According to rev-vdW-DF2, Co(CH3CH(CH3)NCHCHNC(CH3)CH3)(iPr-dad) adsorbed on Al/Co-terminated CoAl(110) (iPr-dad: 1,4-diisopropyl-1,4-diazabutadiene) (remark: the program warned about an electronic state) has a longest C-C bond length in the adsorbate of 1.53 Å, a length of the longest Co-N bond within the adsorbed species of 1.90 Å and a length of the longest C-N bond within the adsorbed species of 1.50 Å.
At the ωB97M-V/SMD//B3LYP-D4 level, the third intermediate in the aqueous cleavage of the Si-O bond of Si(NH2)3-OSiH3 (a cluster model of silicon oxynitride) by HF (3 further explicit waters, etchant at 1 mol/L, associative path; at this point: adduct) shows a Wiberg bond index (WBI) for the Si-O bond to the departing group of 0.56, an IAO net charge q(Si) of the central atom of 1.79 e, an IAO partial charge of the leaving oxygen atom of -1.04 e and a Wiberg bond index (WBI) for the new Si-F bond of 0.47.
According to HSE06 on r2SCAN geometries, an O atom (bonded to 3 In and 1 Ga; 2.65 Å from the defect) at interstitial H (charge -1; as H on metal; nearest metals Ga at 1.6 Å, In at 2.5 Å, In at 2.8 Å, In at 3.1 Å and Ga at 3.2 Å) in amorphous InGaZnO4 (remark: such values missed their lab check; a learned potential made the glass; usually not the lowest form at this charge) has a ¹⁷O quadrupole coupling constant (C_Q) of 2.19 MHz.
At the rev-vdW-DF2 level, the reaction SiFI2* → SiI2* + F* on Si-terminated IrSi(011) (axes b < a < c) (remark: this method missed its lab check) shows a reaction barrier measured from the adsorbed reactant of 0.44 eV.